DFT results

When gaseous MnI(CO)3 (name: tricarbonyliodomanganese) is calculated with r2SCAN-D4//ωB97X-D3(BJ) (remark: a ground state's spin is unsure), the E_elec(quintet) − E_elec(singlet) is 0.83 eV and the singlet–triplet splitting ΔE_ST (triplet minus singlet, no ZPE) is 0.69 eV.